DFT results

BH2 adsorbed on Ir(111) precovered with 1.9 hfac per nm², 1.61 nm² cell, hfac: hexafluoroacetylacetonate | rev-vdW-DF2 | nearest surface Ir distance from adsorbate B 2.04 Å | nearest surface Ir distance from adsorbate H 1.80 Å | longest B-H bond length in the adsorbate 1.36 Å